Computed values

clean Ge(111)-(2×2) with adatoms, neutral Sb atom on Ge's site, 1.66 nm² cell / r2SCAN+rVV10 (remark: this method missed its lab check) / segregation energy from the sixth atomic layer to an adatom's place (negative if favourable): -1.09 eV / segregation energy from the sixth atomic layer to the top atomic layer (a site that bears an adatom) (negative if favourable): -0.93 eV / segregation energy from the sixth atomic layer to the top atomic layer (a threefold site) (negative if favourable): -1.16 eV / segregation energy from the sixth atomic layer to the third atomic layer (negative if favourable): -0.32 eV